Compound	Symmetry	Method	Remark	ΔE$_{mix}$ vs. Fm-3m Rb$_2$AgInBr$_6$ and Fm-3m Rb$_2$AgInCl$_6$ [meV atom⁻¹]
Rb$_2$AgInBr$_3$Cl$_3$	Fmm2	revPBE+D3(BJ)	doubtful: the cell and its end members may not have kept one structure	4.467